LDA against the same mixture run on VCr2C2 (Cmcm, no. 63), compare: mixture finished: energy above the competing phase assemblage in the local-density approximation = 81 meV per atom